Simulation summary

The (100) surface of TiWO5 in Pmn21 (7.6 Å film) was studied in PBE, where its calculated E$_g$ (direct) equals 2.364 eV.

Within r2SCAN, the (100) surface of CsCNS in Pnma (4.0 Å film) is found to have a conduction band minimum below the vacuum level of 1.12 eV.

Within PBE, the (11-20) surface of Zn3SSeTe in P3m1 (8.2 Å film) is found to have a conduction band minimum below the vacuum level of 3.76 eV.

Neutral Sb on the Te site ($\mathrm{Sb_{Te}}$) (site 2 of 5) in ordered Sb$_2$S$_{0.5}$Te$_{2.5}$ in No. 1 (simulation box of 30 atoms) was studied in PBE+D3(BJ), where its calculated HOMO-LUMO gap equals 0.000 eV.